formula & case & method & remark & result \\
\hline
EtOH adsorbed on bare diamond(100), with symmetric dimers (2×1) & adsorbed as the whole molecule, 0.99 per square nanometre & r2SCAN+rVV10 & this method missed its lab check; a lower magnetic state wasn't used; at best metastable, as a reacted form is lower in r2SCAN+rVV10 & adsorbate binding energy E_b (more negative = stronger binding) -0.42 eV \\
SiH₂I₂ on an otherwise clean Al(111) surface & adsorbed as the whole molecule, 0.91 per square nanometre & rev-vdW-DF2 & the same calculation in r2SCAN+rVV10 missed its lab check & adsorbate binding energy E_b (more negative = stronger binding) -1.55 eV \\
AlCl₃ adsorbate on the NiAl(110) slab with mixed Al–Ni termination and a pre-existing adlayer of 3.2 PF₃ units per nm² & surface cell area 0.94 nm² & optB88-vdW//rev-vdW-DF2 & the same calculation in rev-vdW-DF2 missed its lab check on clean surfaces & adsorption energy ΔE_ads (exothermic negative) -1.41 eV; adsorption energy difference from the bare surface (positive if weaker) 0.32 eV \\
BF3 adsorbed on bare hexagonal La2O3(0001) & coverage 0.83 per nm², intact & HSE06-D3//r2SCAN+rVV10 & not checked against measurements & adsorbate binding energy E_b (more negative = stronger binding) -2.68 eV \\